an isolated pair of neutral Fe and Ta atoms (lowest electronic state found, the interaction energy over the bare nuclei's repulsion) was studied in scalar-relativistic r2SCAN (remark: not checked against measurements), where its screening function (0.3 Å apart) equals 0.114, its screening function (0.35 Å apart) equals 0.0882, its screening function (0.4 Å apart) equals 0.0681, its screening function (0.45 Å apart) equals 0.0531, its screening function (0.5 Å apart) equals 0.0421 and its screening function (0.6 Å apart) equals 0.0271.
a single gas-phase pair of neutral Zr atoms (lowest electronic state found, interaction energy divided by the bare nuclear Coulomb repulsion) was studied in scalar-relativistic r2SCAN (remark: not checked against measurements; r2SCAN's free Zr atom has a configuration that isn't the lowest in CCSD(T)), where its screening function (1.6 Å apart) equals 0.000627, its screening function (1.8 Å apart) equals 7.06e-05, its screening function (2 Å apart) equals -0.000167 and its screening function (2.2 Å apart) equals -0.000252.
Within scalar-relativistic r2SCAN, an isolated pair of neutral Pd and Sb atoms (lowest electronic state found, the interaction energy over the bare nuclei's repulsion) (remark: not checked against measurements) is found to have a screening function (0.35 Å apart) of 0.0923, a screening function (0.4 Å apart) of 0.0729, a screening function (0.45 Å apart) of 0.0593, a screening function (0.5 Å apart) of 0.0491, a screening function (0.6 Å apart) of 0.0336 and a screening function (0.7 Å apart) of 0.0225.
a pair of neutral Rb and Nb atoms in vacuum (lowest electronic state found, interaction energy divided by the bare nuclear Coulomb repulsion) was studied in scalar-relativistic r2SCAN (remark: not checked against measurements), where its screening function (2.2 Å apart) equals 0.000136, its screening function (2.4 Å apart) equals 2.34e-05, its screening function (2.6 Å apart) equals -3.94e-05 and its screening function (2.8 Å apart) equals -7.51e-05.